DFT results

r2SCAN run on amorphous phase of In-Ga-Zn-O with 1:3:6 cation stoichiometry, In atom (neighbours O at 2.11, 2.13, 2.14, 2.15 and 2.24 Å; nearest metal Zn at 3.23 Å; 5.23 Å from the defect) at an O vacancy (charge +1; the missing O was bonded to 2 Ga and 2 Zn; nearest metals Ga at 1.9 Å, Zn at 2.4 Å, Zn at 2.4 Å, Ga at 2.7 Å and Ga at 3.5 Å) (remark: a learned potential made the glass; this form is never the stable one in HSE06) finished: l = 0 component of the spin population in the atom's PAW augmentation sphere = 0.001 electrons, p-projected spin density integrated over the atomic PAW sphere = 0.000 electrons, l = 2 spin population in the atom's PAW augmentation sphere = 0.000 electrons
HSE06 on r²SCAN geometries run on amorphous In-Ga oxide (In:Ga = 1:1), O atom (neighbours Ga at 1.95 Å (which has 5 O), Ga at 1.96 Å (5 O), In at 2.11 Å (5 O); H at 2.26 Å; 2.26 Å from the defect) at interstitial H (charge 0; as H on metal; nearest metals In at 1.9 Å, Ga at 2.3 Å, In at 2.5 Å, Ga at 2.9 Å and In at 3.1 Å) (remark: a learned potential made the glass; the structure isn't a minimum in HSE06; this form is never the stable one in HSE06) finished: l = 0 component of the spin population in the atom's PAW augmentation sphere = 0.007 electrons, p-projected spin density integrated over the atomic PAW sphere = 0.183 electrons
LAK on r²SCAN geometries run on amorphous InGaZnO4 quenched at 270 K/ps, H atom (neighbours Zn at 1.65 Å (which has 3 O), Ga at 1.70 Å (4 O); nearest O at 2.43 and 2.44 Å) at an O vacancy holding one H (charge 0; as H on metal; the missing O was bonded to 1 In, 1 Ga and 1 Zn; nearest metals Zn at 1.4 Å, Ga at 2.0 Å, In at 3.0 Å, In at 3.2 Å and Ga at 3.3 Å) (remark: a learned potential made the glass; it may ionize in a larger cell; this form is never the stable one in HSE06) finished: l = 0 component of the spin population in the atom's PAW augmentation sphere = 0.003 electrons
LAK on r²SCAN geometries run on amorphous In-Ga-O with In:Ga = 1:2, In atom (neighbours O at 2.07, 2.10, 2.11, 2.20 and 2.30 Å; nearest metal Ga at 3.10 Å; 2.27 Å from the defect) at an O vacancy (charge +1; the missing O was bonded to 1 In and 2 Ga; nearest metals Ga at 1.8 Å, Ga at 2.0 Å, In at 2.3 Å, In at 3.3 Å and Ga at 3.5 Å) (remark: a learned potential made the glass; it may ionize in a larger cell; this form is never the stable one in HSE06) finished: l = 0 component of the spin population in the atom's PAW augmentation sphere = 0.006 electrons, p-projected spin density integrated over the atomic PAW sphere = 0.003 electrons, l = 2 spin population in the atom's PAW augmentation sphere = 0.003 electrons
LAK on r²SCAN geometries run on amorphous phase of In-Ga-Zn-O with 3:2:1 cation stoichiometry, Ga atom (neighbours O at 1.84, 1.85, 1.89 and 1.97 Å; nearest metal In at 3.15 Å; 7.52 Å from the defect) at an O vacancy (charge +1; the missing O was bonded to 1 In, 1 Ga and 1 Zn; nearest metals Zn at 2.1 Å, In at 2.4 Å, Ga at 2.4 Å, Ga at 2.6 Å and Zn at 3.2 Å) (remark: a learned potential made the glass; this form is never the stable one in HSE06) finished: l = 0 component of the spin population in the atom's PAW augmentation sphere = 0.003 electrons, p-projected spin density integrated over the atomic PAW sphere = 0.005 electrons, l = 2 spin population in the atom's PAW augmentation sphere = 0.001 electrons
r2SCAN run on amorphous Ga2O3, Ga atom (neighbours O at 1.84, 1.87, 1.91, 2.05 and 2.08 Å; nearest metal Ga at 2.97 Å; 3.73 Å from the defect) at an O vacancy (charge +1; the missing O was bonded to 3 Ga; nearest metals Ga at 1.7 Å, Ga at 1.7 Å, Ga at 1.8 Å, Ga at 3.7 Å and Ga at 3.7 Å) (remark: a learned potential made the glass; this form is never the stable one in HSE06) finished: l = 0 component of the spin population in the atom's PAW augmentation sphere = 0.003 electrons, p-projected spin density integrated over the atomic PAW sphere = 0.004 electrons, l = 2 spin population in the atom's PAW augmentation sphere = 0.003 electrons
r2SCAN run on amorphous In-Ga-O with In:Ga = 2:1, In atom (neighbours O at 2.08, 2.12, 2.17, 2.21 and 2.42 Å; nearest metal In at 3.18 Å; 2.01 Å from the defect) at an O vacancy (charge +1; the missing O was bonded to 2 In and 1 Ga; nearest metals Ga at 1.9 Å, In at 2.0 Å, In at 2.7 Å, In at 3.3 Å and In at 3.5 Å) (remark: a learned potential made the glass; it may ionize in a larger cell; this form is never the stable one in HSE06) finished: l = 0 component of the spin population in the atom's PAW augmentation sphere = 0.033 electrons, p-projected spin density integrated over the atomic PAW sphere = 0.032 electrons, l = 2 spin population in the atom's PAW augmentation sphere = 0.010 electrons
LAK on r²SCAN geometries run on amorphous phase of In-Ga-Zn-O with 1:1:2 cation stoichiometry, In atom (neighbours O at 2.06, 2.07, 2.08, 2.17 and 2.23 Å; nearest metal Ga at 3.05 Å; 2.83 Å from the defect) at an O vacancy holding two H (charge +1; as two H on metals; the missing O was bonded to 1 In and 3 Zn; nearest metals Zn at 1.8 Å, Zn at 2.1 Å, In at 2.1 Å, Zn at 2.6 Å and Zn at 3.5 Å) (remark: a learned potential made the glass; this form is never the stable one in HSE06) finished: l = 0 component of the spin population in the atom's PAW augmentation sphere = -0.002 electrons, p-projected spin density integrated over the atomic PAW sphere = -0.002 electrons, l = 2 spin population in the atom's PAW augmentation sphere = 0.000 electrons
r2SCAN run on amorphous In-Ga-Zn oxide (In:Ga:Zn = 1:3:2), O atom (neighbours Ga at 1.85 Å (which has 4 O), Ga at 1.87 Å (3 O), In at 2.19 Å (5 O); 2.65 Å from the defect) at an O vacancy (charge +1; the missing O was bonded to 3 In and 1 Ga; nearest metals Ga at 1.8 Å, In at 2.4 Å, In at 2.5 Å, In at 2.6 Å and Zn at 3.0 Å) (remark: a learned potential made the glass; this form is never the stable one in HSE06) finished: l = 0 component of the spin population in the atom's PAW augmentation sphere = 0.007 electrons, p-projected spin density integrated over the atomic PAW sphere = 0.042 electrons
r2SCAN run on amorphous phase of In-Ga-Zn-O with 1:4:1 cation stoichiometry, O atom (neighbours Ga at 1.87 Å (which has 4 O), Ga at 1.87 Å (3 O), Ga at 2.13 Å (5 O), In at 2.56 Å (6 O); 2.9 Å from the defect) at an O vacancy (charge +1; the missing O was bonded to 3 Ga and 1 Zn; nearest metals Ga at 1.7 Å, Ga at 2.0 Å, Ga at 2.4 Å, Zn at 2.6 Å and Ga at 3.6 Å) (remark: a learned potential made the glass; this form is never the stable one in HSE06) finished: l = 0 component of the spin population in the atom's PAW augmentation sphere = 0.003 electrons, p-projected spin density integrated over the atomic PAW sphere = 0.053 electrons
r2SCAN run on amorphous In-Ga-Zn oxide (In:Ga:Zn = 3:1:1), In atom (neighbours O at 2.08, 2.13, 2.19, 2.22, 2.27 and 2.40 Å; nearest metal Ga at 3.08 Å; 4.6 Å from the defect) at an O vacancy holding two H (charge +1; as two H on metals; the missing O was bonded to 1 In and 3 Zn; nearest metals Zn at 2.0 Å, Zn at 2.1 Å, In at 2.2 Å, Zn at 2.8 Å and Zn at 3.3 Å) (remark: a learned potential made the glass; the structure isn't a minimum in HSE06; this form is never the stable one in HSE06) finished: l = 0 component of the spin population in the atom's PAW augmentation sphere = -0.001 electrons, p-projected spin density integrated over the atomic PAW sphere = -0.001 electrons, l = 2 spin population in the atom's PAW augmentation sphere = 0.002 electrons
LAK on r²SCAN geometries run on amorphous In-Zn-O with In:Zn = 1:2, Zn atom (neighbours O at 1.90, 1.92 and 1.96 Å; nearest metal In at 2.86 Å; 3.41 Å from the defect) at an O vacancy holding one H (charge 0; as H on metal; the missing O was bonded to 4 Zn; nearest metals Zn at 1.7 Å, Zn at 1.8 Å, Zn at 2.3 Å, Zn at 3.2 Å and Zn at 3.4 Å) (remark: a learned potential made the glass; this form is never the stable one in HSE06) finished: l = 0 component of the spin population in the atom's PAW augmentation sphere = -0.006 electrons, p-projected spin density integrated over the atomic PAW sphere = -0.002 electrons, l = 2 spin population in the atom's PAW augmentation sphere = 0.018 electrons
r2SCAN run on amorphous Ga-Zn-O with Ga:Zn = 5:1, Ga atom (neighbours O at 1.86, 1.87, 1.91 and 1.91 Å; nearest metal Ga at 2.84 Å; 1.83 Å from the defect) at an O vacancy (charge +1; the missing O was bonded to 3 Ga; nearest metals Ga at 1.7 Å, Ga at 1.8 Å, Ga at 2.3 Å, Ga at 3.4 Å and Ga at 3.4 Å) (remark: a learned potential made the glass; this form is never the stable one in HSE06) finished: l = 0 component of the spin population in the atom's PAW augmentation sphere = 0.018 electrons, p-projected spin density integrated over the atomic PAW sphere = 0.031 electrons, l = 2 spin population in the atom's PAW augmentation sphere = 0.016 electrons
r2SCAN run on amorphous Ga-Zn-O with Ga:Zn = 2:1, H atom (neighbours Ga at 1.63 Å (which has 4 O), Zn at 1.66 Å (3 O); nearest O at 2.55 and 2.62 Å) at an O vacancy holding one H (charge 0; as H on metal; the missing O was bonded to 2 Ga and 1 Zn; nearest metals Zn at 1.8 Å, Ga at 1.8 Å, Ga at 2.4 Å, Ga at 3.0 Å and Ga at 3.3 Å) (remark: a learned potential made the glass; this form is never the stable one in HSE06) finished: l = 0 component of the spin population in the atom's PAW augmentation sphere = 0.001 electrons
HSE06 on r²SCAN geometries run on amorphous phase of In-Ga-Zn-O with 2:1:1 cation stoichiometry, In atom (neighbours O at 2.11, 2.13, 2.15, 2.28, 2.29 and 2.48 Å; H at 2.03 Å; nearest metal Zn at 2.87 Å; 2.03 Å from the defect) at an O vacancy holding one H (charge 0; as H on metal; the missing O was bonded to 3 In and 1 Zn; nearest metals In at 1.8 Å, Zn at 2.1 Å, In at 2.2 Å, In at 2.4 Å and Ga at 3.3 Å) (remark: a learned potential made the glass; it may ionize in a larger cell; this form is never the stable one in HSE06) finished: l = 0 component of the spin population in the atom's PAW augmentation sphere = 0.003 electrons, p-projected spin density integrated over the atomic PAW sphere = 0.007 electrons, l = 2 spin population in the atom's PAW augmentation sphere = 0.004 electrons
HSE06 on r²SCAN geometries run on amorphous Ga-Zn-O with Ga:Zn = 1:2, O atom (neighbours Ga at 1.84 Å (which has 4 O), Zn at 1.94 Å (4 O), Zn at 2.04 Å (4 O); 2.88 Å from the defect) at an O vacancy (charge +1; the missing O was bonded to 1 Ga and 2 Zn; nearest metals Ga at 1.7 Å, Zn at 2.0 Å, Zn at 2.3 Å, Ga at 3.2 Å and Ga at 3.5 Å) (remark: a learned potential made the glass; this form is never the stable one in HSE06) finished: l = 0 component of the spin population in the atom's PAW augmentation sphere = 0.008 electrons, p-projected spin density integrated over the atomic PAW sphere = 0.043 electrons